Calculated properties

Formula; System; Functional; Remark; Result
interstitial Cu in amorphous Ti37Al27C36; relaxed from the largest voids, mean over sites; PBEsol on r2SCAN geometries; "not checked against measurements; a learned potential made the glass"; solution energy with bulk copper as the reference state -0.26 eV
the gas-phase dissociative electron attachment e⁻ + Mg(OEt) → Mg + OEt⁻; -; r2SCAN-D4//ωB97X-D3(BJ); not checked against measurements; minimum energy thermochemically required for the reaction at 0 K 1.06 eV
wurtzite AlN; Bi on Al's site; DD-RSH-CAM; -; "shortest Bi–N bond length, q = -1 2.22 angstrom; Bi displacement from the ideal lattice site, charge state -1 0.27 angstrom; shortest Bi–N bond length, q = -2 2.25 angstrom; Bi displacement from the ideal lattice site, charge state -2 0.39 angstrom; shortest Bi–N bond length, q = -3 2.38 angstrom; Bi displacement from the ideal lattice site, charge state -3 0.43 angstrom"
Mo(NH2)Cp adsorbed on Mo/N-terminated β-Mo2N(001); -; rev-vdW-DF2; -; "shortest Mo_ads–Mo_surf distance 2.69 angstrom; shortest C-Mo distance (adsorbate C, surface Mo) 2.45 angstrom; shortest H-Mo distance (adsorbate H, surface Mo) 2.12 angstrom; shortest N-Mo distance (adsorbate N, surface Mo) 2.14 angstrom; longest Mo-C bond length in the adsorbate 2.35 angstrom; longest carbon-carbon bond length in the adsorbate 1.45 angstrom"